First-principles data

gas-phase dissociation SbMe2(SMe) → SbMe2 + SMe by ωB97M-V//ωB97X-D3(BJ) (remark: not checked against measurements) => bond dissociation energy at 0 K 2.51 eV
dissociation of gaseous Fe(NO) into Fe and NO by CCSD(T)//ωB97X-D3(BJ) (remark: not checked against measurements; a ground state's spin is unsure) => bond dissociation energy at 0 K 0.84 eV
gas-phase dissociation ZrCl3(OMe) → ZrCl2(OMe) + Cl by B2GP-PLYP-D3(BJ)//ωB97X-D3(BJ) (remark: not checked against measurements) => bond dissociation energy at 0 K 5.04 eV
gas-phase dissociation nBuSH → CH2CH2SH + C2H5, parent molecule: 1-butanethiol by B2GP-PLYP-D3(BJ)//ωB97X-D3(BJ) (remark: not checked against measurements) => bond dissociation energy at 0 K 3.58 eV
RuHF2 + F channel of gas-phase RuHF3 dissociation by B2GP-PLYP-D3(BJ)//ωB97X-D3(BJ) (remark: not checked against measurements; a ground state's spin is unsure) => bond dissociation energy at 0 K 3.12 eV
AlBr2 + I channel of gas-phase AlBr2I dissociation by B2GP-PLYP-D3(BJ)//ωB97X-D3(BJ) (remark: not checked against measurements) => bond dissociation energy at 0 K 3.38 eV
PFBr + F channel of gas-phase PF2Br dissociation by B2GP-PLYP-D3(BJ)//ωB97X-D3(BJ) (remark: not checked against measurements) => bond dissociation energy at 0 K 5.15 eV
the gas-phase dissociation TiCp2 → TiCp + Cp by PBE0-D3(BJ)//ωB97X-D3(BJ) (remark: not checked against measurements; a ground state's spin is unsure) => bond dissociation energy at 0 K 4.73 eV
the gas-phase dissociation ZrOCl2 → ZrCl2 + O by r2SCAN-D4//ωB97X-D3(BJ) (remark: not checked against measurements) => bond dissociation energy at 0 K 7.56 eV
the gas-phase dissociation AsH2(SiMe3) → AsH2 + SiMe3 by r2SCAN-D4//ωB97X-D3(BJ) (remark: not checked against measurements) => bond dissociation energy at 0 K 2.80 eV
the gas-phase dissociation Si(CH2tBu)F3 → Si(CH2tBu)F2 + F by PBE0-D3(BJ)//ωB97X-D3(BJ) (remark: not checked against measurements) => bond dissociation energy at 0 K 6.74 eV
vapor-phase La(SiH3)Cl2 splitting into neutral LaCl2 and SiH3 fragments by B2GP-PLYP-D3(BJ)//ωB97X-D3(BJ) (remark: not checked against measurements) => bond dissociation energy at 0 K 2.31 eV
gas-phase dissociation PH2(vinyl) → PH(vinyl) + H by ωB97M-V//ωB97X-D3(BJ) (remark: not checked against measurements) => bond dissociation energy at 0 K 3.24 eV
MoClBr2 + Cl channel of gas-phase MoCl2Br2 dissociation by PBE0-D3(BJ)//ωB97X-D3(BJ) (remark: not checked against measurements) => bond dissociation energy at 0 K 3.46 eV
Rh(CO)3 + H channel of gas-phase RhH(CO)3 dissociation by B2GP-PLYP-D3(BJ)//ωB97X-D3(BJ) (remark: not checked against measurements) => bond dissociation energy at 0 K 2.96 eV
TaCl2 + Br channel of gas-phase TaCl2Br dissociation by r2SCAN-D4//ωB97X-D3(BJ) (remark: not checked against measurements; a ground state's spin is unsure) => bond dissociation energy at 0 K 4.16 eV
CHClI + Br channel of gas-phase CHClBrI dissociation by PBE0-D3(BJ)//ωB97X-D3(BJ) (remark: not checked against measurements) => bond dissociation energy at 0 K 2.43 eV
IF2 + F channel of gas-phase IF3 dissociation by ωB97M-V//ωB97X-D3(BJ) (remark: not checked against measurements) => bond dissociation energy at 0 K 2.97 eV
the gas-phase dissociation SiFClI → SiFCl + I by PBE0-D3(BJ)//ωB97X-D3(BJ) (remark: not checked against measurements) => bond dissociation energy at 0 K 1.52 eV
gas-phase dissociation GeMeI → GeI + CH3 by r2SCAN-D4//ωB97X-D3(BJ) (remark: not checked against measurements) => bond dissociation energy at 0 K 2.42 eV
gas-phase dissociation GaMe2(SiMe3) → GaMe(SiMe3) + CH3 by PBE0-D3(BJ)//ωB97X-D3(BJ) (remark: not checked against measurements) => bond dissociation energy at 0 K 3.01 eV
gas-phase dissociation Me2S2 → SMe + SMe, parent molecule: dimethyl disulfide by PBE0-D3(BJ)//ωB97X-D3(BJ) (remark: not checked against measurements) => bond dissociation energy at 0 K 2.70 eV
gas-phase dissociation TeH(iPr) → TeH + iPr by CCSD(T)//ωB97X-D3(BJ) (remark: not checked against measurements) => bond dissociation energy at 0 K 2.06 eV
gas-phase dissociation SiMe2(OH) → SiMe(OH) + CH3 by B2GP-PLYP-D3(BJ)//ωB97X-D3(BJ) (remark: not checked against measurements) => bond dissociation energy at 0 K 2.22 eV
Si–O bond in gas-phase SiO by PBE0-D3(BJ)//ωB97X-D3(BJ) (remark: not checked against measurements) => bond dissociation energy at 0 K 7.83 eV
the gas-phase dissociation SnClI2 → SnClI + I by PBE0-D3(BJ)//ωB97X-D3(BJ) (remark: not checked against measurements) => bond dissociation energy at 0 K 1.04 eV
gas-phase dissociation HfCp2Me → HfCpMe + Cp by B2GP-PLYP-D3(BJ)//ωB97X-D3(BJ) (remark: not checked against measurements) => bond dissociation energy at 0 K 4.90 eV
gas-phase dissociation SbCl2(OEt) → SbCl(OEt) + Cl by r2SCAN-D4//ωB97X-D3(BJ) (remark: not checked against measurements) => bond dissociation energy at 0 K 3.58 eV
vapor-phase SiOCl(OH) splitting into neutral SiOCl and OH fragments by PBE0-D3(BJ)//ωB97X-D3(BJ) (remark: not checked against measurements) => bond dissociation energy at 0 K 5.05 eV
MoO(OH) + Cl channel of gas-phase MoOCl(OH) dissociation by B2GP-PLYP-D3(BJ)//ωB97X-D3(BJ) (remark: not checked against measurements) => bond dissociation energy at 0 K 4.35 eV
the gas-phase dissociation MoOCl(OMe) → MoOCl + OCH3 by B2GP-PLYP-D3(BJ)//ωB97X-D3(BJ) (remark: not checked against measurements) => bond dissociation energy at 0 K 4.21 eV
the gas-phase dissociation ZnEtI → ZnEt + I by PBE0-D3(BJ)//ωB97X-D3(BJ) (remark: not checked against measurements) => bond dissociation energy at 0 K 3.42 eV